Computed values

When NbRb2O3F (#107) is calculated with DFT-r2SCAN, the r²SCAN bandgap excluding SOC is 2.06 eV.
We ran DFT-r2SCAN on TaAlSr4O8 (#65) and found that its r²SCAN bandgap excluding SOC is 3.93 eV.
When LiAl(SO4)2 (lithium aluminium sulfate) (#12) is calculated with DFT-r2SCAN, the r²SCAN bandgap excluding SOC is 6.70 eV.
We ran DFT-r2SCAN on LaLiNa2Cl6 (#146) and found that its r²SCAN bandgap excluding SOC is 5.21 eV.
When sodalite-type Li4Be3As3O12Cl is calculated with DFT-r2SCAN, the r²SCAN bandgap excluding SOC is 5.54 eV.
When Rb2SiTeSe2 (#12) is calculated with DFT-r2SCAN, the r²SCAN bandgap excluding SOC is 1.91 eV.
We ran DFT-r2SCAN on C16H14BaO8 (C2/c) and found that its r²SCAN bandgap excluding SOC is 3.21 eV.
We ran DFT-r2SCAN on UBiK2O6 (#83) and found that its r²SCAN bandgap excluding SOC is 1.11 eV.
When GaBaSb (#156) is calculated with DFT-r2SCAN, the r²SCAN bandgap excluding SOC is 0.29 eV.
When RaSrO4 (#12) is calculated with DFT-r2SCAN, the r²SCAN bandgap excluding SOC is 3.12 eV.
We ran DFT-r2SCAN on C9H11BrN2O4 (#4) and found that its r²SCAN bandgap excluding SOC is 3.17 eV.
When Na2Li2OsO6 (P-31m) is calculated with DFT-r2SCAN, the r²SCAN bandgap excluding SOC is 1.59 eV.
We ran DFT-r2SCAN on Pb2O3 (R-3c) and found that its r²SCAN bandgap excluding SOC is 0.83 eV.
We ran DFT-r2SCAN on PdFr2C2 (#164) and found that its r²SCAN bandgap excluding SOC is 1.87 eV.
We ran DFT-r2SCAN on TiPN3 (C2/c) and found that its r²SCAN bandgap excluding SOC is 0.86 eV.
We ran DFT-r2SCAN on cation-ordered orthorhombic zinc titanium nitride and found that its r²SCAN bandgap excluding SOC is 2.69 eV.